Calculations on a sheet of CrSeI (Pmmn) (3 layers) with r²SCAN+rVV10 yield a conduction band minimum below the vacuum level of 5.3 eV.
With HSE06, we obtain for SrLa2S2F4 (I4/mmm) a calculated E_g^dir of 2.716 eV.
With PET-OMat-S (machine-learned potential), we obtain for monoclinic Sr2Ni2As2N (C2/m) (remark: without LO-TO splitting) a highest Γ-point phonon frequency of 741 cm-1.
Calculations on a neutral missing silicon atom in monoclinic SrAlSiN3 (P21) (pure-element reservoirs, 48-atom supercell) with PET-OMat-S (machine-learned potential) yield a formation energy E_f of 10.3 eV.
With GAM, we obtain for a neutral missing lead atom (site 3 of 7) in tetragonal Pb7SSe4Te2 (I4mm) (pure-element reservoirs, 28-atom supercell) (remark: doubtful: it includes the strain energy of another functional's geometry) a formation energy E_f of 0.9 eV.
Calculations on the tetragonal Cu5Al4 (110) surface (I4/mmm) (d_slab = 22.2 Å) with EAM (force field) yield a specific surface energy of 1.2 J m⁻².
Calculations on orthorhombic Sc6FeCoAg4 (Amm2) with SevenNet-0 (machine-learned potential) yield a G_H of 15.24 GPa, a Hill Young's modulus E_H of 42.76 GPa, a highest Γ-point phonon frequency of the simulation cell of 230.8 cm-1, a ΔE_mix vs. Cmmm Sc3CoAg2 and Cmmm Sc3FeAg2 of 0.062 meV/atom, a Hill-averaged Poisson ratio of 0.403 and a polycrystalline longitudinal sound velocity of 3.933 km/s.
Calculations on a neutral missing ruthenium atom in tetragonal CaRu2P2 (I4/mmm) (pure-element reservoirs, 25-atom supercell) with r2SCAN yield a formation energy E_f of 1.9 eV.
Calculations on a neutral missing tin atom in triclinic Sn2Si5CGe6 (P1) (pure-element reservoirs, 42-atom supercell) with HSE06 (remark: doubtful: it includes the strain energy of another functional's geometry) yield a formation energy E_f of 3.5 eV.
With HISS+SOC, we obtain for a (001) film of Sr2NF (about 13 Å thick, with Br for the outermost F) a conduction band minimum below the vacuum level of 2.1 eV.
Calculations on the monoclinic Pd7In3 (010) surface (C2/m) (d_slab = 8.2 Å) with PBEsol yield an electron work function of 4.6 eV.
Calculations on orthorhombic InPd4Sb3 (Imm2) with r²SCAN+rVV10 yield a formation energy per atom of -0.5 eV per atom.
Calculations on the rhombohedral SrIrZnSn (11-20) surface (R3m) (d_slab = 4.4 Å) with HSE06 yield a calculated band gap E_g of 0.0 eV.
With HSE06+D3(BJ), we obtain for an antimony-for-tellurium substitution in monoclinic TeSe2 (C2) (1/8 substitution) a calculated largest eigenvalue gap in the neighborhood of the Fermi level of 0.339 eV and a calculated energy gap between occupied and unoccupied states of 0.000 eV.
Calculations on the cubic AuZnGe (110) surface (F-43m) (d_slab = 10.7 Å) with optPBE-vdW yield an electron work function of 4.8 eV.
With HSE06, we obtain for the monoclinic MoIr5 (010) surface (C2/m) (d_slab = 3.8 Å) a calculated band gap E_g of 0.0 eV.